Computed values

According to PET-MAD-S 1.6 (machine-learned potential), AlIn2PSb2 (P3m1) has a G_Hill of 23.32 GPa, an E_Hill of 60.79 GPa, an elastic modulus C11 of 80.70 GPa, an elastic modulus C12 of 34.04 GPa, an elastic modulus C13 of 33.13 GPa and an elastic modulus C33 of 104.5 GPa.
At the MACE-MPA-0 (machine-learned potential) level, BiSn2Sb3Te8 (Pm) shows a G_Hill of 9.02 GPa, an E_Hill of 24.85 GPa, a maximum zone-centre vibrational frequency of the computational cell of 140.0 cm^-1, a ν_VRH of 0.378, a longitudinal sound speed in the polycrystalline material of 2.627 km s⁻¹ and a transverse wave speed cT in a polycrystalline solid of 1.162 km s⁻¹.
According to SevenNet-0 (machine-learned potential), YInGa2Al2N6 (Cm) has a G_Hill of 60.89 GPa, an E_Hill of 160.6 GPa, a maximum zone-centre vibrational frequency of the computational cell of 698.4 cm^-1, an InGaAlN3–YGaAlN3 mixing energy (Cm endmembers as reference) of 8.560 meV per atom, a ν_VRH of 0.319 and a longitudinal sound speed in the polycrystalline material of 6.726 km s⁻¹.
According to GGA-PBE, Ga2In2As3Sb (Amm2) has a G_Hill of 27.32 GPa, an E_Hill of 69.13 GPa, a ν_VRH of 0.265 and a theoretical Vickers hardness (Hv, empirical model) of 4.125 GPa.
According to GGA-PBE, Mo2WO9 (Cmmm) has a G_Hill of 105.7 GPa, an E_Hill of 261.7 GPa, a maximum zone-centre vibrational frequency of the computational cell of 903.3 cm^-1, a ν_VRH of 0.238, a longitudinal sound speed in the polycrystalline material of 8.067 km s⁻¹ and a transverse wave speed cT in a polycrystalline solid of 4.733 km s⁻¹.
At the MACE-MPA-0 (machine-learned potential) level, ZnMgGeSiO6 (R3) shows a G_Hill of 83.82 GPa, an E_Hill of 216.4 GPa, an elastic modulus C11 of 365.4 GPa, an elastic modulus C12 of 139.9 GPa, an elastic modulus C13 of 74.56 GPa and an elastic modulus C33 of 274.5 GPa.
According to PET-OMat-S+D3(BJ) (machine-learned potential), ZrHfS4 (P-1) has a G_Hill of 28.22 GPa, an E_Hill of 69.13 GPa and a ν_VRH of 0.225.
According to MACE-MPA-0 (machine-learned potential), KCuMnS2 (I-4m2) has a G_Hill of 10.71 GPa, an E_Hill of 28.41 GPa, an elastic modulus C11 of 63.82 GPa, an elastic modulus C12 of 14.14 GPa, an elastic modulus C13 of 11.33 GPa and an elastic modulus C33 of 46.63 GPa.
According to PET-OMat-S (machine-learned potential), CuCoSi2 (Pmn21) (remark: doubtful: it relaxed to a cell whose proportions differ from the given one's by over 8%) has a G_Hill of 42.76 GPa and an E_Hill of 116.4 GPa.
According to MACE-MPA-0 (machine-learned potential), SiGe3 (P-4m2) has a G_Hill of 43.49 GPa, an E_Hill of 109.7 GPa, a mixing energy relative to Ge and Si in the Fd-3m structure of 9.273 meV per atom, a ν_VRH of 0.261, a longitudinal sound speed in the polycrystalline material of 5.434 km s⁻¹ and a transverse wave speed cT in a polycrystalline solid of 3.091 km s⁻¹.
According to SevenNet-0 (machine-learned potential), NbTaC2 (C2/m) has a G_Hill of 133.4 GPa and an E_Hill of 349.0 GPa.
At the PET-OMat-S (machine-learned potential) level, Al2B2P3N (Fmm2) shows a G_Hill of 82.61 GPa, an E_Hill of 205.5 GPa, a maximum zone-centre vibrational frequency of the computational cell of 748.3 cm^-1, an AlBN2–AlBP2 mixing energy (P-4m2 endmembers as reference) of 133.4 meV per atom, a ν_VRH of 0.244 and a longitudinal sound speed in the polycrystalline material of 9.367 km s⁻¹.
According to PET-OMat-S+D3(BJ) (machine-learned potential), BiScLi2S4 (C2/m) has a G_Hill of 35.60 GPa, an E_Hill of 88.14 GPa, a ν_VRH of 0.238, a longitudinal sound speed in the polycrystalline material of 4.872 km s⁻¹, a transverse wave speed cT in a polycrystalline solid of 2.857 km s⁻¹ and a θD from the mean sound velocity of 354.3 K.
At the SevenNet-0 (machine-learned potential) level, InYN2 (P3m1) shows a G_Hill of 31.97 GPa, an E_Hill of 86.88 GPa, an elastic modulus C11 of 176.2 GPa, an elastic modulus C12 of 96.47 GPa, an elastic modulus C13 of 91.06 GPa and an elastic modulus C33 of 93.92 GPa.
According to PET-MAD-S 1.6+D3(BJ) (machine-learned potential), InGa3Sb4 (P-43m) has a G_Hill of 25.86 GPa, an E_Hill of 65.76 GPa, a maximum zone-centre vibrational frequency of the computational cell of 214.7 cm^-1, an InSb–GaSb mixing energy (F-43m endmembers as reference) of 17.13 meV per atom, a ν_VRH of 0.271 and a theoretical Vickers hardness (Hv, empirical model) of 3.906 GPa.
At the MACE-MPA-0 (machine-learned potential) level, Sc2GaInO6 (R3) shows a G_Hill of 70.91 GPa, an E_Hill of 185.6 GPa, an elastic modulus C11 of 281.5 GPa, an elastic modulus C12 of 132.1 GPa, an elastic modulus C13 of 101.1 GPa and an elastic modulus C33 of 237.8 GPa.